Compound	Space group	Functional	Remark	Result
Cu$_3$AuO$_2$	R$\bar{3}$m	r2SCAN+U	-	magnetic moment 0.00 μB per atom
ordered Hf$_{2.5}$Zr$_{0.5}$N$_2$	C2/m	r2SCAN	-	spectral bandwidth of optical hyperbolicity 0.00 eV; CIELAB chroma C*$_{ab}$ 3; CIELAB L* 79; a* (+ red, − green) 1; b* value 3; minimum plasma frequency over polarization directions 2.70 eV
Nd$_2$LuGa$_5$O$_{12}$	I4$_1$/acd	HSE06	4f levels left out	computed band gap 5.03 eV
vacancy-ordered double perovskite rubidium hexachlorotitanate	Fm$\bar{3}$m	HSE06	-	computed band gap 3.46 eV